Formula  Space group  Case  Theory  Remark  Result
Na$_9$Ga$_4$  Cmcm  under 3 GPa  rSCAN  doubtful  density of states within about 0.4 eV of the Fermi level 0.351 states/eV per atom
Co15Al4  P4/mmm  -  WC  -  density of states within about 0.4 eV of the Fermi level 1.478 states/eV per atom; spin polarisation near the Fermi level -63.50 %; largest spin moment on one atom 1.792 μB
CaLaC$_{12}$  P4/mmm  -  LDA  -  density of states within about 0.4 eV of the Fermi level 0.688 states/eV per atom
Ru  Fm$\bar{3}$m  -  GGA-PBE  -  density of states within about 0.4 eV of the Fermi level 1.116 states/eV per atom
Nb$_8$As$_3$P$_5$  Cm  -  r2SCAN+rVV10  doubtful: the average over energy may be far from the value at the Fermi level itself, and can even change the other way  density of states within about 0.4 eV of the Fermi level 0.241 states/eV per atom
ZrSiC$_2$  Pm  -  GGA-PBE  -  density of states within about 0.4 eV of the Fermi level 0.233 states/eV per atom
ZrTaW2Si8  C222  -  WC  -  density of states within about 0.4 eV of the Fermi level 0.340 states/eV per atom
δ-MoN  P6$_3$mc  biaxially strained by +1.6% in the (0001) plane, cell otherwise fixed  r²SCAN  -  density of states within about 0.4 eV of the Fermi level 0.360 states/eV per atom; mean in-plane stress, positive in tension 10.97 GPa
Cd6S3Se2Te  P2/m  -  GGA-PBEsol  -  density of states within about 0.4 eV of the Fermi level 0.119 states/eV per atom
cubic spinel CuRh$_2$O$_4$  -  +0.5% isotropic strain within the (001) plane  GGA-PBEsol  doubtful  density of states within about 0.4 eV of the Fermi level 0.651 states/eV per atom; spin polarisation near the Fermi level -25.52 %
TiPt$_3$Se$_8$  C2/m  +1.2% isotropic strain within the (100) plane  rev-vdW-DF2  -  density of states within about 0.4 eV of the Fermi level 0.356 states/eV per atom; energy relative to the unstrained cell 2.579 meV/atom; mean in-plane stress, positive in tension 1.603 GPa
CuO  -  free-standing 2D crystal, in the unit cell of SnO  MS2  -  density of states within about 0.4 eV of the Fermi level 0.420 states/eV per atom
In$_3$Al$_3$N$_4$P$_2$  Cm  -  LAK  -  density of states within about 0.4 eV of the Fermi level 0.049 states/eV per atom
Co$_2$Ni$_3$Si$_{10}$  I4/mmm  biaxially strained by -2.25% in the (001) plane, cell otherwise fixed  GGA-PBEsol  -  density of states within about 0.4 eV of the Fermi level 0.157 states/eV per atom; energy relative to the unstrained cell 16.73 meV/atom; mean in-plane stress, positive in tension -9.925 GPa
Cs2HgGeBr6  P4/mmm  -3% biaxial strain in the (001) plane  MS2  -  density of states within about 0.4 eV of the Fermi level 0.068 states/eV per atom
CoNi$_3$Si$_8$  Pmmm  +3.6% uniaxial deformation along [001], cell otherwise fixed  GGA-PBEsol  doubtful: the k-mesh, or the interpolation on it, may be too coarse  density of states within about 0.4 eV of the Fermi level 0.221 states/eV per atom